Ge in Fd-3m, ordered alloy formed by replacing 1 out of every 16 Ge atoms with Sn, modeled as electrically neutral Ge15Sn in a F-43m cell by r2SCAN (remark: good to about 1 Å³) -> (V_alloy − V_host) per Sn atom 11.6 Å3